Computed values

According to r2SCAN+rVV10, the band of the O-H stretch of hydrogen-bonded OH bonded to Si (the higher in wavenumber of 2 such; one mode per cell) at the reacting site before the step Zr-O-H* + HfCl4 → Zr-O-HfCl3* + HCl (earlier: ZrCl4 binds at O-H and loses Cl as HCl, then H2O replaces the grafted group's Cl with OH, releasing HCl (three times)) on Q³ α-cristobalite SiO2(101) surface (4.9 SiOH nm⁻²) (1.6 nm² cell) (remark: such values missed their lab check in r2SCAN+rVV10) has a harmonic frequency ω of 3370 cm-1 and a harmonic wavenumber after deuteration (H → D) of 2462 cm-1.